W at the Ru/TiN coincidence phase boundary, (0001) plane of Ru against the Ti-terminated (111) plane of TiN, most stable site, one solute atom per 1.01 nm², matched at 16:13 surface cells, rotated by 13.9°, TiN strained by 0.3% and 0.3% by DFT (r2SCAN) (remark: an idealized interface, with no sites tried inside the TiN) -> distance from the W solute to the nearest Ru atom 2.64 Å, net Bader charge of the W solute 0.92 e, m_Hirshfeld of the W solute 0.00 Bohr magnetons, Voronoi cell volume of the W solute 13.7 Å^3